{"compound": "gaseous LaF2", "system": "name: lanthanum difluoride", "method": "ωB97M-V without VV10//ωB97X-D3(BJ)", "electric dipole moment [D]": 3.49}
{"compound": "fcc-Rh(111)/bcc-Ta(110)/fcc-Rh(111) double interface enclosing 2 atomic planes of Ta", "system": "bottom/middle/top, surface cell ratio 11:9:11, ε_max = 0.4%, in-plane rotation of close-packed rows between adjacent crystals 5° (lower interface), 5° (upper interface), leads co-oriented", "method": "LAK + Landauer transport", "remark": "the same calculation in r2SCAN missed its lab check on sharp joins of pure metals; an idealized interface", "AR [fΩ m²]": 1.62, "average probability of electron reflection [%]": 78.3, "Landauer conductance per unit area [×10¹⁵ S/m²]": 0.4823}
{"compound": "cubic Ag", "space_group": "Fm-3m", "method": "RPBE on rescaled r2SCAN geometries", "remark": "not checked against measurements", "area-normalized bulk ballistic conductance G_bal/A along [1-10] at room temperature [×10¹⁵ S/m²]": 0.867}
{"compound": "amorphous SiO2 with 4.1 OH per nm²", "system": "tetrakis(dimethylamido)titanium adsorbed on a full inhibitor layer of acetic acid (bound by AcOH + OH* → C2H3O2* + H2O; 3.4 per nm²), less one molecule per cell,, 1.45 nm² cell, gas at 10 Pa", "method": "transition-state theory on optB88-vdW//r2SCAN+rVV10", "remark": "not checked against measurements; one patch of a glass that a learned potential made; the slab has a lower form; with estimated vibrations", "log10(θ) at adsorption-desorption equilibrium for the intact molecule, 250 °C, reactions ignored": -5.3}
{"compound": "gaseous Sb(SH)", "system": "name: (sulfanyl)antimony", "method": "ωB97X-D3(BJ)", "Hirshfeld charge q(Sb) [e]": 0.11, "Hirshfeld charge on the SH ligand [e]": -0.11, "Hirshfeld ρs(Sb)": 1.80, "Hirshfeld spin population on the sulfanyl ligand": 0.20}
{"compound": "V_O with 2 N substituting for 2 adjacent O, near the amorphous HfO2/amorphous In2O3 interface", "system": "z = 2.4 Å into amorphous In2O3, with z = 0 at interface 1", "method": "TASK", "remark": "one site in one model; shallow levels aren't counted; a nearby site is lower; a lower state of another sort isn't counted; includes a wider rearrangement of the stack", "preferred charge state for a Fermi level at the valence band top of amorphous In2O3 [e]": 4, "stable charge state at the CBM of amorphous In2O3 [e]": 0.00}
{"compound": "one Bi atom on defect-free freestanding single-layer 1T-TiS2", "method": "r2SCAN+rVV10", "remark": "this method missed its lab check", "−ΔE_ads at the most stable site, relative to the free atom [eV]": 1.29, "saddle-point energy for passing through, measured from the free-atom limit [eV]": 2.50, "energy change on moving one Bi atom from the bulk to its most stable site [eV]": 1.25, "E_f of the penetration transition state (μ_Bi = bulk Bi) [eV]": 5.05}
{"compound": "interstitial H at the coincidence interface of C54 TiSi2(001) with Ru(0001)", "system": "one impurity atom per 0.79 nm², supercell of 1:3 surface unit cells, 29.9° in-plane rotation, 2% and 1.4% strain applied to ruthenium, indexed with a < b < c", "method": "RPBE", "remark": "not checked against measurements; an idealized interface, with no sites tried inside the Ru", "E_seg at the most stable site, relative to a bulk TiSi2 interstitial site (negative = bound) [eV]": -0.11}
{"compound": "hexagonal VSi2", "space_group": "P6222", "system": "atomic site-swapping disorder, direction-averaged, atomic motion neglected, long-range order 0.50, ordered limit 1, random limit 0", "method": "LDA + Kubo-Greenwood on PBEsol geometries", "remark": "not checked against measurements; the host has few or slow carriers, so it may be off severalfold; the lattice partly rebuilt itself on relaxing; a cell changed shape, which a film might not allow", "residual (zero-temperature) resistivity [micro-ohm cm]": 195}
{"compound": "gas-phase dissociative electron attachment e⁻ + Zn(OEt)2 → Zn(OEt)⁻ + OEt", "method": "ωB97M-V//ωB97X-D3(BJ)", "remark": "not checked against measurements; a structure keeps a stray imaginary mode", "thermochemical reaction threshold ΔE(0 K) [eV]": 1.80}
{"compound": "gas-phase reaction Ag(NEtMe) → Ag(NHMe) + C2H4", "method": "transition-state theory on PBE0-D3(BJ)", "remark": "not checked against measurements", "log10 of the first-order rate coefficient at the high-pressure limit, in s⁻¹, at 200 °C": -8.6, "log10 of the first-order rate coefficient at the high-pressure limit, in s⁻¹, at 300 °C": -4.8, "log10 of the first-order rate coefficient at the high-pressure limit, in s⁻¹, at 400 °C": -2.1}
{"compound": "β-Si3N4", "system": "O dopant on a N site, N 2c site on the threefold axis, -1 charge state, free-carrier scattering neglected, defect concentration 1 × 10²⁰ cm⁻³, directionally averaged", "method": "PBEsol (partly with r2SCAN force constants) + T-matrix and Boltzmann transport", "remark": "the same calculation in r2SCAN missed its lab check on dopants that give free carriers; the defect's scattering is probably a little low; this method makes the pure crystal's conductivity far too high", "kL (T = 200 K) [W m⁻¹ K⁻¹]": 137, "kL (T = 400 K) [W m⁻¹ K⁻¹]": 70.2, "kL (T = 600 K) [W m⁻¹ K⁻¹]": 48.2}
{"compound": "Si(100) 2×1 with both atoms of every dimer bearing one F", "system": "etch step F2(g) → F (on a further Si) + F (on a further Si and a further Si), with the surface's Si-Si parted (the first reaction of F2 near the Si-Si dimer bond of (*Ge)2(*SiF)SiF; Ge in place of two of the site's Si neighbours), 1.18 nm² supercell", "method": "r2SCAN+rVV10", "remark": "not checked against measurements", "pre-reaction adsorption energy, negative for a bound state [eV]": -0.23, "reaction energy from the separated reactants to the product [eV]": -5.91}
{"compound": "hydroxylated monoclinic ZrO2(-111), with 4.5 bridging OH per nm²", "system": "N atom (in C7H12HfNO; bonded to 2 C and Hf, and to Zr of the surface) of the adsorbed product of the step O-Hf(C5H5)(NMe2)2* + H2O → O-Hf(C5H5)(NMe2)(OH)* + HNMe2 (earlier: HfCp(NMe2)3 binds at O-H and loses NMe2 as HNMe2), coverage 0.75 per nm²", "method": "HSE06 ΔSCF on r2SCAN+rVV10 geometries", "remark": "its lab check passed, but had no case like this; the product may have lower forms", "N 1s binding energy (referenced to the vacuum level of the adsorbate-free surface, calibrated to one measured line) [eV]": 402.98}
{"compound": "Rh", "space_group": "Fm-3m", "system": "Sb on Rh's site at the intrinsic stacking fault on (111)", "method": "r2SCAN", "remark": "this method missed its lab check", "Δγ per 1% of sites (dilute random solution estimate) [mJ/m²]": -7.6}
{"compound": "tetragonal (P42/nmc) HfO2 with Ta on 3.12% of the cation sites and N on 1.56% of the anion sites", "system": "stress-free, one quasi-random Hf31TaO63N cell", "method": "r2SCAN", "remark": "the same calculation in r2SCAN+rVV10 missed its lab check; the tetragonal cell is distorted, and is tetragonal only on average", "energy relative to the polar orthorhombic Pca2_1 phase [meV per formula unit]": 74.1}